Computed values

the reaction Ru(CH2CHCHCH2)(PhEt)* → Ru(CH2CHCHCH2)* + PhEt* on Ru(10-11), PhEt: ethylbenzene / RPBE//rev-vdW-DF2 (remark: an adsorbate's ring lies on the surface, and has nearly left its metal) / activation barrier from the adsorbed reactant: 0.30 eV
(CH<sub>3</sub>)<sub>3</sub>CNH<sub>2</sub>* → CH<sub>3</sub>C(CH<sub>2</sub>)(CH<sub>3</sub>)NH<sub>2</sub>* + H* on Mo(110) precovered with 5.3 I/nm², slab cell with a surface area of 1.12 nm² / r²SCAN+rVV10//rev-vdW-DF2 (remark: the same calculation in rev-vdW-DF2 missed its lab check on clean surfaces' barriers) / activation barrier from the adsorbed reactant: 0.96 eV / energy of the transition state less that on the clean surface, both relative to the gas: 0.90 eV
Si<sub>2</sub>H<sub>6</sub>* → SiH<sub>3</sub>SiH<sub>2</sub>* + H* on the Si-terminated CoSi<sub>2</sub>(111) surface with 1.3 iPr-amd/nm² preadsorbed, 1.49 nm² cell, iPr-amd: N,N'-diisopropylacetamidinate / rev-vdW-DF2 (remark: this method missed its lab check on clean surfaces' barriers) / activation barrier from the adsorbed reactant: 0.61 eV / reverse activation barrier from the separately adsorbed products: 1.53 eV / energy of the transition state relative to the gas-phase reactant: 0.28 eV
the reaction Zr(C2H5)Cp2Cl* → Zr(C2H4)Cp2Cl* + H* on Al-terminated D023-ZrAl3(110) / r²SCAN+rVV10//rev-vdW-DF2 (remark: the same calculation in rev-vdW-DF2 missed its lab check) / activation barrier from the adsorbed reactant: 1.04 eV
dissociation of adsorbed Al(CH<sub>3</sub>)<sub>3</sub>I into adsorbed Al(CH<sub>3</sub>)<sub>3</sub> and I on the C-covered, Al-terminated Al<sub>3</sub>Ta(110) surface (8.6 C nm⁻²), slab cell with a surface area of 1.4 nm² / rev-vdW-DF2 (remark: this method missed its lab check on clean surfaces' barriers; the surface itself rearranges; the layer rearranges into a lower form than its reference; an adsorbate has partly split; the layer has a lower arrangement that the search missed; counts from the reactant's rearranged layer; may include a further rebuilding of the surface; the saddle is mainly another motion than the bond's breaking) / activation barrier from the adsorbed reactant: 0.17 eV
loss of one H atom from adsorbed CH<sub>3</sub>OH to the surface, forming CH<sub>3</sub>O* and H*, on Al-terminated NiAl(100) / r²SCAN+rVV10//rev-vdW-DF2 (remark: the same calculation in rev-vdW-DF2 missed its lab check) / activation barrier from the adsorbed reactant: 0.33 eV / energy of the transition state relative to the gas-phase reactant: -0.83 eV
CH<sub>3</sub>NCH<sub>2</sub>CH(CH<sub>3</sub>)O* → CH<sub>3</sub>CHCH<sub>2</sub>NCH<sub>3</sub>* + O* step on the (101) face of Al/Cu-terminated θ-CuAl<sub>2</sub> / r²SCAN+rVV10//rev-vdW-DF2 (remark: the same calculation in rev-vdW-DF2 missed its lab check) / activation barrier from the adsorbed reactant: 0.90 eV
Ir(CH<sub>2</sub>CHCH<sub>2</sub>)<sub>3</sub>* dissociation to Ir(CH<sub>2</sub>CHCH<sub>2</sub>)<sub>2</sub>(CH<sub>2</sub>CCH<sub>2</sub>)* + H* on CH<sub>2</sub>CHCH<sub>2</sub>/Ir(111) with 1.9 CH<sub>2</sub>CHCH<sub>2</sub> species/nm², slab cell with a surface area of 1.61 nm² / rev-vdW-DF2 (remark: this method missed its lab check on clean surfaces' barriers) / activation barrier from the adsorbed reactant: 0.37 eV
the reaction BHOC(CH3)(CHC(CH3)(O))* → acac* + BH* on Pt(111), acac: acetylacetonate / rev-vdW-DF2 (remark: this method missed its lab check) / activation barrier from the adsorbed reactant: 1.07 eV
the reaction Ta(CH3)3Cl2* → Ta(CH2)(CH3)2Cl2* + H* on Si-terminated TaSi2(10-12) precovered with 11.8 Si per nm², 1.53 nm² cell / optB88-vdW//rev-vdW-DF2 (remark: the same calculation in rev-vdW-DF2 missed its lab check on clean surfaces' barriers; the surface itself rearranges; only an estimate, as no saddle converged) / activation barrier from the adsorbed reactant: 1.52 eV / energy of the transition state relative to the gas-phase reactant: 0.64 eV / energy of the transition state less that on the clean surface, both relative to the gas: 1.20 eV
elementary step CH<sub>3</sub>CH* → CH<sub>3</sub>* + CH* on Ti<sub>5</sub>Si<sub>3</sub>(0001) with mixed Si/Ti termination / rev-vdW-DF2 (remark: this method missed its lab check; the program warned about an electronic state) / activation barrier from the adsorbed reactant: 1.22 eV
the reaction Ti(N(CH3)2)2Cl2* → Ti(N(CH3)2)2Cl* + Cl* on Si-terminated C54-TiSi2(111) precovered with 3.7 N(CH3)2 per nm², 1.36 nm² cell / r²SCAN+rVV10//rev-vdW-DF2 (remark: the same calculation in rev-vdW-DF2 missed its lab check on clean surfaces' barriers; the saddle has no imaginary mode on a rigid slab; the surface itself rearranges; the layer rearranges into a higher form than its reference, and a lower one may exist) / activation barrier from the adsorbed reactant: 1.87 eV / energy of the transition state relative to the gas-phase reactant: 1.34 eV
c-[CCCCHCHCH]* → CCHCHCHCC* on Rh(100) / RPBE//rev-vdW-DF2 / activation barrier from the adsorbed reactant: 0.67 eV
CH<sub>2</sub>* dissociation to CH* and H* on the Al/Rh-terminated RhAl(110) surface at a preadsorbed Al(CH<sub>3</sub>) coverage of 5.9 nm⁻², slab cell with a surface area of 1.01 nm² / optB88-vdW//rev-vdW-DF2 (remark: the same calculation in rev-vdW-DF2 missed its lab check on clean surfaces' barriers; the surface itself rearranges; only an estimate, as no saddle converged) / activation barrier from the adsorbed reactant: 1.41 eV / energy of the transition state less that on the clean surface, both relative to the gas: 1.47 eV
reaction H2* → 2 H* on Ru/Si-terminated CsCl-type RuSi(110) precovered with 14.4 Si per nm², slab cell with a surface area of 0.97 nm² / r²SCAN+rVV10//rev-vdW-DF2 (remark: the same calculation in rev-vdW-DF2 missed its lab check on clean surfaces' barriers) / activation barrier from the adsorbed reactant: 0.81 eV / energy of the transition state relative to the gas-phase reactant: 0.76 eV
reaction Hf(MeCp)2(NH)* → Hf(MeCp)(NH)* + (MeCp)* on Hf/N-terminated HfN(100) / r²SCAN+rVV10//rev-vdW-DF2 (remark: the same calculation in rev-vdW-DF2 missed its lab check; an adsorbate's ring lies on the surface, and has nearly left its metal) / activation barrier from the adsorbed reactant: 0.28 eV
bond scission of adsorbed SiICH<sub>3</sub> that gives CH<sub>3</sub>* and SiI* on the Si-terminated (110) surface of Mo<sub>5</sub>Si<sub>3</sub> / rev-vdW-DF2 (remark: this method missed its lab check) / activation barrier from the adsorbed reactant: 1.55 eV
bond scission in SiBr<sub>3</sub>N(CH<sub>3</sub>)<sub>2</sub>* to give N(CH<sub>3</sub>)<sub>2</sub>* and SiBr<sub>3</sub>* on ZrSi<sub>2</sub>(021) with Si termination (axis convention c < a < b) / optB88-vdW//rev-vdW-DF2 (remark: the same calculation in rev-vdW-DF2 missed its lab check; only an estimate, as no saddle converged) / activation barrier from the adsorbed reactant: 1.10 eV / energy of the transition state relative to the gas-phase reactant: 0.19 eV
reaction Hf(MeCp)2* → Hf(cyclo[C(CH2)CHCHCHCH])(MeCp)* + H* on Si-terminated HfSi(210) (axes b < c < a) / r²SCAN+rVV10//rev-vdW-DF2 (remark: the same calculation in rev-vdW-DF2 missed its lab check; the barrier may be too low, as DFT didn't follow the whole path) / activation barrier from the adsorbed reactant: 1.02 eV
the reaction Ni(acac)2* → Ni(CH3C(O)CHC(CH2)O)(acac)* + H* on Ni/Si-terminated NiSi(111) precovered with 3.9 CH3 per nm², 1.54 nm² cell, acac: acetylacetonate / rev-vdW-DF2 (remark: this method missed its lab check on clean surfaces' barriers) / activation barrier from the adsorbed reactant: 1.15 eV
surface reaction SiH<sub>2</sub>I<sub>2</sub>* → SiH<sub>2</sub>I* + I* over CoSi(100) (Co/Si termination) at an iPr-dad coverage of 0.6 per nm², 1.56 nm² cell, iPr-dad: 1,4-diisopropyl-1,4-diazabutadiene / RPBE//rev-vdW-DF2 (remark: an adsorbed state may be short-lived; it may split as it lands) / activation barrier from the adsorbed reactant: 0.22 eV
reaction TiCpCl3* → Ti(cyclo[CCHCHCHCH])Cl3* + H* on Al-terminated γ-TiAl(110) precovered with 5.8 C2H5 per nm², slab cell with a surface area of 1.37 nm² / RPBE//rev-vdW-DF2 (remark: the surface itself rearranges; may include a further rebuilding of the surface; the reactant is unbound in this method, so this means little) / activation barrier from the adsorbed reactant: 4.41 eV
the reaction Al(CH3)2Cl* → Al(CH3)Cl* + CH3* on Al/Co-terminated CoAl(110) precovered with 14.3 Al per nm², 0.91 nm² cell / r²SCAN+rVV10//rev-vdW-DF2 (remark: the same calculation in rev-vdW-DF2 missed its lab check on clean surfaces' barriers; it may split as it lands; the slab's lower magnetic state isn't used) / activation barrier from the adsorbed reactant: 0.14 eV
decomposition of HCO* to CH* and O* on the Sc/Si-terminated (010) surface of ScSi indexed with c < a < b / optB88-vdW//rev-vdW-DF2 (remark: the same calculation in rev-vdW-DF2 missed its lab check) / activation barrier from the adsorbed reactant: 0.68 eV